Computed values

## bare W(110), surface W atom (bonded to 10 W, and to O of the adsorbate; 0.1 Å above the adsorbate-free surface's top heavy atom; one of 2 alike) beside reacted Si(OEt)4 (split into C6H15O3Si (on W) and C2H5O (on W)), coverage 0.88 per nm²
r2SCAN ΔSCF on r2SCAN+rVV10 geometries results
remark: its lab check passed, but had no case like this; other products may be lower
tungsten 4f7/2 electron binding energy below the Fermi level after calibration against a single experimental peak: 31.33 eV
W 4f7/2 core-level shift with respect to the substrate line: -0.06 eV
ΔBE_initial(W 4f7/2) vs. substrate peak: 0.12 eV
relaxation contribution to the W 4f7/2 chemical shift with respect to the substrate peak: -0.18 eV